Simulation summary

[r2SCAN with spin–orbit coupling] SrCaGeS₄ (space group P2₁/m), electrons: highest power factor over relaxation time (300 K) = 12 ×10¹⁰ W/(m K² s), highest power factor over relaxation time (600 K) = 26 ×10¹⁰ W/(m K² s), highest power factor over relaxation time (900 K) = 36 ×10¹⁰ W/(m K² s)
[r2SCAN meta-GGA] BaSrO₂ (space group R3̄m): mean on site force constant (Ba) = 97 N/m, mean on site force constant (Sr) = 104 N/m, mean on site force constant (O) = 70 N/m
[r2SCAN with spin–orbit coupling] CaBiO₃ (space group R3) (remark: The undoped crystal's own electrons and holes change the coefficient by 10 μV/K or more up to 10¹⁹ per cm³ at 900 K, and the second set's often at heavier doping and lower temperature too. Those values hang on the gap, and on giving electrons and holes the same relaxation time. r2SCAN usually makes a gap too narrow. HSE06 gives these bands a gap of 1.66 eV): undoped Seebeck coefficient (a, 600 K) = -582 μV/K, undoped Seebeck coefficient (a, 900 K) = -429 μV/K, undoped Seebeck coefficient (c, 600 K) = -181 μV/K, undoped Seebeck coefficient (c, 900 K) = -123 μV/K
[r2SCAN meta-GGA] CdBeS₂ (space group Pna2₁): highest polar longitudinal frequency = 589 cm-1